amorphous Al2SiO5, reaction Al-O + NH3 → Al-NH2 + H-O of one molecule with one Al-O bond, at one 1.8 Å bond picked as typical, with the attacked Al bonded to 4 O, and the leaving O to 3 Al at angles of 123° and 127° to the bond by transition-state theory on r2SCAN+rVV10 (remark: not checked against measurements; a learned potential made the glass; other bonds change too; the search is unsure in glasses with a metal; the attacked bond doesn't fully break; no tunnelling or back reaction) → log10 of the rate per bond in s⁻¹ (in equilibrium with the gas at 1 bar, 400 °C) -18.0, log10 of the rate per bond in s⁻¹ (in equilibrium with the gas at 1 bar, 900 °C) -8.5
Ru(CH2CHCHCH2)(CO)3 adsorbed on Ru(0001) precovered with 7.5 NH per nm², 1.59 nm² cell by rev-vdW-DF2 (remark: a ligand is bound by another atom than usual; the layer has a lower arrangement that the search missed) → net Bader charge on the adsorbate -1.15 e, work function change on adsorption 0.56 eV, highest harmonic wavenumber of the adsorbate 3131 cm-1
Zr diffusion along the coincidence interface of Cu(001) with TiN(001), near-coincidence 13:9 cell, rotated through 33.7°, TiN layer under 1.5% and 1.5% in-plane strain by PBEsol (remark: the same calculation in r2SCAN missed its lab check; an idealized interface; may depend on the cell's width) → activation energy in the easiest direction minus the bulk's 0.20 eV, activation energy in the easiest direction minus the bulk's, plus the segregation energy -1.23 eV
bare Co(0001) surface, ordered monolayer of the carboxylic acid C12H22O2 (R-COOH → RCOO* + ½ H2, R = undec-10-enyl), molecular coverage 5.44 nm⁻², 2 per periodic cell by optB88-vdW on rev-vdW-DF2 geometries (remark: not checked against measurements; noisy by about 0.05 eV) → work function of the uncoated surface 5.24 eV
wurtzite aluminium nitride, germanium substituting for aluminum adjacent to hydrogen in an interstitial position, charge +1, spin 1/2, about Cs symmetry, nucleus: Al with 4 N at 1.88 to 1.96 Å and 1 H at 1.99 Å, 1.99 Å from the atom with the most spin, mean of 2 alike by DD-PBE0 on HSE06 geometries (remark: this charge is never the stable one) → quadrupole coupling eQVzz/h of ²⁷Al 6.48 MHz, net spin on the atom (in its Voronoi cell) 0.004 electrons
SiHF(a) → SiF(a) + H(a) on the Ir(100) facet by harmonic transition-state theory on optB88-vdW//rev-vdW-DF2 (remark: the same calculation in rev-vdW-DF2 missed its lab check on barriers; the saddle is mainly another motion than the bond's breaking) → log10 of the forward rate constant in s⁻¹ (200 °C) 12.0, log10 of the forward rate constant in s⁻¹ (300 °C) 12.1, log10 of the forward rate constant in s⁻¹ (400 °C) 12.1, log10 of the backward rate constant in s⁻¹ (300 °C, per site at unit coverages) -0.8
BAs:Si (F-43m, [Si] = 2.3×10²¹ cm⁻³, 6.25% of the B sublattice), periodic dopants in the neutral charge state, lattice vectors of the r2SCAN-relaxed undoped host, spin-orbit effects omitted by HSE06 on r2SCAN geometries (remark: this method missed its lab check) → optical effective mass (undoped host with as many electrons in rigid bands) 0.392 m_e, unscreened plasma energy (undoped host with as many electrons in rigid bands) 2.83 eV
amorphous Ga-Zn-O with Ga:Zn = 5:1, Ga atom (bonded to 4 O; 3.97 Å from the defect) at two interstitial H from a split H2 (charge 0; as one H on metal and a hydroxyl; the metals nearest to either H are Ga at 1.6 Å, Ga at 2.4 Å, Ga at 2.5 Å, Zn at 2.8 Å and Ga at 3.0 Å) by r2SCAN (remark: such values missed their lab check; a learned potential made the glass) → quadrupole coupling C_Q of ⁷¹Ga 29.9 MHz, field-gradient asymmetry η 0.22
MoC (space group P-6m2), W migration by the interstitial mechanism by optB86b-vdW on r2SCAN geometries (remark: not checked against measurements) → migration barrier (in all three dimensions) 3.67 eV, solution energy at the highest saddle (against bulk W) 12.47 eV, energy of the true interstitial above the lowest form, where it takes a host atom's site 0.65 eV, migration barrier as a true interstitial, never resting on a host atom's site 3.02 eV
Ta segregated at the Σ7 (321)[-111] symmetric tilt grain boundary in fcc Rh, Rh substitutional site, 1.9 Å off the boundary plane, 1 solute/0.81 nm² by r2SCAN (remark: this method missed its lab check) → segregation energy from a substitutional site in bulk Rh (negative if bound) -0.06 eV
amorphous indium gallium zinc oxide with an atomic ratio of In:Ga:Zn = 2:1:3, O atom (bonded to 2 Ga and 1 Zn; 3.94 Å from the defect) at an O vacancy holding one H (charge -1; as H on metal; the missing O was bonded to 1 Ga and 3 Zn; nearest metals Ga at 1.8 Å, Zn at 1.9 Å, Zn at 2.5 Å, Zn at 2.9 Å and Zn at 3.3 Å) by HSE06 on r2SCAN geometries (remark: such values missed their lab check; a learned potential made the glass; it may ionize in a larger cell; metals trap two of the electrons, and in HSE06 such forms are almost never as stable as charge +1) → quadrupole coupling C_Q of ¹⁷O 4.83 MHz
alpha-gallium(III) nitride, rhenium substituting for gallium, defect charge +2, spin moment 2 μB, concentration 1·10²⁰ cm⁻³, neglecting scattering by free electrons and holes by PBEsol (partly with r2SCAN force constants) + T-matrix and Boltzmann transport (remark: the same calculation in r2SCAN missed its lab check on dopants that give free carriers; the defect's scattering is probably a little low; leaves out scattering by the defect's spin or reorientation; from a small supercell, whose images affect the defect strongly) → mean phonon-defect scattering rate (1 THz) 0.23 ns⁻¹, mean phonon-defect scattering rate (1.5 THz) 1.6 ns⁻¹, mean phonon-defect scattering rate (2 THz) 10 ns⁻¹, mean phonon-defect scattering rate (3 THz) 160 ns⁻¹, mean phonon-defect scattering rate (4 THz) 61 ns⁻¹, mean phonon-defect scattering rate (6 THz) 62 ns⁻¹
amorphous In-Ga-O with In:Ga = 1:5, O atom (bonded to 2 In and 1 Ga; 3.06 Å from the defect) at an O vacancy (charge +2; the missing O was bonded to 3 Ga; nearest metals Ga at 1.9 Å, Ga at 1.9 Å, Ga at 2.0 Å, Ga at 3.5 Å and Ga at 3.6 Å) by HSE06 on r2SCAN geometries (remark: such values missed their lab check; a learned potential made the glass) → quadrupole coupling C_Q of ¹⁷O 5.80 MHz
adsorbate-free Si(111)-2×2 surface with adatoms, band of the antisymmetric Ge-H stretch of GeH3 bonded to Si (4 modes per cell) at the reacting site after the step Ge2H6(g) → GeH3* + GeH3* (at an adatom and the nearest rest atom (bare Si and bare Si)), lateral cell size 1.5 nm² by r2SCAN+rVV10 (remark: the product may have lower forms) → harmonic wavenumber of the band's lowest mode 2128 cm-1, harmonic wavenumber of the band's highest mode 2143 cm-1
HfZrO4 (space group Pc), N on O's site next to Y on Hf's site, polar orthorhombic phase, Hf and Zr in alternate (001) planes, charge +3, spin 1/2, on the O site with 2 Hf and 1 Zr at a mean 2.11 Å, about C1 symmetry, nucleus: Hf with 7 O at 2.07 to 2.34 Å, 3.19 Å from the atom with the most spin by DD-PBE0 on HSE06 geometries (remark: the isotropic part lacks core polarization) → isotropic ¹⁷⁷Hf hyperfine coupling a 22.5 MHz, axial ¹⁷⁷Hf hyperfine coupling b (A∥ = a + 2b) 2.83 MHz
NH3* dissociation to NH2* and H* on the Mo(321) surface at a Cp precoverage of 2.4 nm⁻², simulation cell of 1.67 nm² in the surface plane by rev-vdW-DF2 (remark: this method missed its lab check on clean surfaces' barriers; the layer has a lower arrangement that the search missed) → activation barrier from the adsorbed reactant 0.68 eV
Hacac adsorbed on Al/Cu-terminated η2-CuAl(001) (axes b < c < a), Hacac: acetylacetone (enol) by detailed balance with unit sticking on RPBE//rev-vdW-DF2 (remark: the same calculation in rev-vdW-DF2 missed its lab check on binding energies) → log10 of the desorption rate constant in s⁻¹ (200 °C) 8.9, log10 of the desorption rate constant in s⁻¹ (300 °C) 10.7, log10 of the desorption rate constant in s⁻¹ (400 °C) 12.0
bare (1-102)-oriented α-Al2O3 surface, etch step *OH + *OH → *O + H2O(g) (H2O forming from OH and a neighbouring OH; once the site has reacted with 2 HF), periodic slab with a lateral area of 1.22 nm² by rev-vdW-DF2//r2SCAN+rVV10 (remark: not checked against measurements; the initial surface may have a lower form) → activation barrier 1.54 eV
an extra Si atom in amorphous Ru50Ti50, relaxed from the largest voids, mean over sites by PBEsol on r2SCAN geometries (remark: not checked against measurements; a learned potential made the glass; the glass settled further at some sites) → solution energy (against bulk Si) -1.31 eV
zincblende zinc(II) selenide, indium substituting for zinc adjacent to a vacancy on the selenium sublattice, charge -1, atom: In with 3 Zn at 2.73 to 3.24 Å and 3 Se at 2.79 to 3.05 Å, part of the defect by HSE06 ΔSCF on r2SCAN geometries (remark: such values missed their lab check, which had only other elements) → core-level In 3d binding-energy shift (relative to In on Zn's site at charge +1) -1.46 eV
m-zirconium oxide, calcium substituting for zirconium adjacent to silicon substituting for zirconium, charge -1, spin 1/2, about C1 symmetry, nucleus: Zr with 7 O at 2.03 to 2.24 Å, 2.22 Å from the atom with the most spin by DD-PBE0 on HSE06 geometries (remark: this charge is never the stable one; the isotropic part lacks core polarization) → axial ⁹¹Zr hyperfine coupling b (A∥ = a + 2b) 0.39 MHz
o-hafnium dioxide (space group #29), carbon substituting for oxygen adjacent to a vacancy on the oxygen sublattice, charge +3, spin 1/2, on the O site with 3 Hf at a mean 2.10 Å and the O site with 4 Hf at a mean 2.18 Å, about C1 symmetry, nucleus: Hf with 5 O at 2.05 to 2.13 Å and 1 C at 2.20 Å, 2.2 Å from the atom with the most spin by r2SCAN on HSE06 geometries (remark: the electron may be partly the host's own; the isotropic part lacks core polarization) → isotropic ¹⁷⁷Hf hyperfine coupling a 42.2 MHz, axial ¹⁷⁷Hf hyperfine coupling b (A∥ = a + 2b) 6.46 MHz
H interstitial in amorphous In-Ga-Zn-O (In:Ga:Zn = 1:1:4), sample-averaged value by HSE06 + transition-state theory with r2SCAN prefactors (remark: a learned potential made the glass; the activation energy is too high, to judge by measurements) → log10 of the defect's diffusivity in cm²/s (at 100 °C, Fermi level at the conduction band minimum, with trapping at charge -1) -16.3, log10 of the defect's diffusivity in cm²/s (at 200 °C, Fermi level at the conduction band minimum, with trapping at charge -1) -13.2
GaAl7N8 (space group Cm), Mn on Al's site, an ordered alloy, on the 4b site with 4 N neighbours at a mean 1.89 Å by HSE06 → distance from the Mn atom to its nearest neighbour, N (charge -1) 2.05 Å, displacement of the Mn atom from the lattice site (charge -1) 0.01 Å
α-cristobalite SiO2(101) surface with 4.9 single silanol groups per nm², band of the rock of CH3 bonded to Si (the highest in wavenumber of 3 such; 3 modes per cell) at the reacting site before the step O-SiMe3* + [AlMe2(OiPr)]2 → O-Al2Me3(OiPr)2* + SiMe4 (earlier: SiMe3(NMe2) binds at O-H and loses NMe2 as HNMe2), lateral cell size 1.6 nm² by PBEsol (remark: not checked against measurements; rough, from few k-points) → infrared intensity (per cell, summed over both in-plane directions) 350 km/mol
polar o-Hf0.5Zr0.5O2 with 12.5% of the cations replaced by Sc and 3.12% of the O sites left vacant as compensation, (001) film with εxx = εyy = +2% in the film plane, one Hf14Zr14Sc4O62 SQS supercell, homogeneous reversal, former spacer layers carrying the polarization afterwards and former polar layers acting as spacers by PBEsol (remark: not checked against measurements) → switching barrier 27.6 meV per formula unit, energy of the reversed state relative to the start, with the dopants left in place 19.0 meV per formula unit, spontaneous polarization (half the charge switched along c) 37.8 μC/cm²
FeAl (space group Pm-3m), (111) surface, 16.4 Å slab, relaxed in the 1×1 cell, cut between atomic planes 0.82 Å apart, with Fe outermost on one side and Al on the other, on the side cut with Fe outermost, for the Fe atom 1.19 Å below the outermost atom by r2SCAN (remark: a lower, probably false magnetic state was set aside) → outward displacement from the bulk site 0.20 Å, lateral displacement from the bulk site 0.00 Å, Bader charge -1.21 e, shortest Fe-Al distance 2.4 Å
amorphous indium gallium zinc oxide with an atomic ratio of In:Ga:Zn = 1:2:1, In atom (bonded to 5 O at 2.05 to 2.20 Å), no defects, quench #6 by LAK on r2SCAN geometries (remark: such values missed their lab check, which had only other elements; a learned potential made the glass) → quadrupole coupling C_Q of ¹¹⁵In 335 MHz
reaction Ru(acac)3* → Ru(CH3C(O)CC(CH3)O)(acac)2* + H* on Al-terminated RuAl(100) precovered with 2.5 CH3 per nm², 1.61 nm² cell, acac: acetylacetonate by harmonic transition-state theory on RPBE//rev-vdW-DF2 (remark: any barrier to entering the layer is left out; may be too fast, as any rise to the separated fragments isn't counted) → log10 of the reaction probability per collision from the gas (300 °C, if the layer doesn't block it) -25.7
interfacial Ir in the Cu(111)/Si3N4(0001) coincidence interface (beta polymorph of Si3N4), most compressed Cu site, solute density 1/0.50 nm⁻², coincidence cell 9:1, twist 0°, ε(Si3N4) = -0.3%, -0.3% by r2SCAN (remark: not checked against measurements; an idealized interface, with no sites tried inside the Si3N4) → segregation energy from a substitutional site in bulk Cu (negative if bound) -0.10 eV
a-InGaZnO4, Zn atom (with a share of the trapped electrons; neighbours O at 2.06, 2.16, 2.17 and 2.26 Å; nearest metal Ga at 2.60 Å; 1.94 Å from the defect) at an O vacancy holding one H (charge -1; as H on metal; the missing O was bonded to 2 Ga and 1 Zn; nearest metals Ga at 1.4 Å, Zn at 1.9 Å, Ga at 2.3 Å, Ga at 3.0 Å and Zn at 3.4 Å) by HSE06 ΔSCF on r2SCAN geometries (remark: not checked against measurements; a learned potential made the glass; it may ionize in a larger cell; metals trap two of the electrons, and in HSE06 such forms are almost never as stable as charge +1; without the cell's charged background, about 0.2 eV higher per unit of positive charge) → core-level Zn 2p binding-energy shift (relative to its element's mean in the defect-free film) -0.53 eV
V_O carrying 2 extra H atoms near the SiO2 interface with the polar faces of Al0.25Ga0.75N, Al0.25Ga0.75N(0001) metal face/a-SiO2 interface 1, 1.0 Å into the SiO2 by r2SCAN (remark: one site in one model; not checked against measurements) → binding energy (positive if bound) relative to 2 separate atoms of interstitial H 3.8 Å into the amorphous SiO2 (Fermi level at the CBM of Al0.25Ga0.75N) 1.44 eV